Computed values

SrIrGe3 [I4mm], ε_[110] = -0.75%, uniaxial | r2SCAN meta-GGA | lattice constant a: 4.469 Å | lattice constant c: 10.13 Å | density: 8.174 g/cm³ | mean distance to the nearest neighbour: 2.604 Å | shortest distance from Sr to its first shell of neighbours: 3.268 Å | longest distance from Sr to its first shell of neighbours: 3.547 Å
Y7Ir2Te2 [Imm2], +1.5% biaxial strain in the (010) plane | r2SCAN meta-GGA | lattice constant a: 4.026 Å | lattice constant b: 15.53 Å | lattice constant c: 9.670 Å | density: 6.932 g/cm³ | mean distance to the nearest neighbour: 2.964 Å | shortest distance from Ir to its first shell of neighbours: 2.872 Å
Os2PO5 [I41/amd], -3% uniaxial strain along [001] | r2SCAN meta-GGA | lattice constant a: 5.470 Å | lattice constant c: 12.39 Å | density: 8.807 g/cm³ | mean distance to the nearest neighbour: 1.732 Å | shortest distance from P to its first shell of neighbours: 1.531 Å | longest distance from P to its first shell of neighbours: 1.531 Å
ScTiPd6 [P4/mmm] | r2SCAN meta-GGA | lattice constant a: 3.938 Å | lattice constant c: 7.878 Å | density: 9.941 g/cm³ | mean distance to the nearest neighbour: 2.750 Å | shortest distance from Ti to its first shell of neighbours: 2.739 Å | longest distance from Ti to its first shell of neighbours: 2.785 Å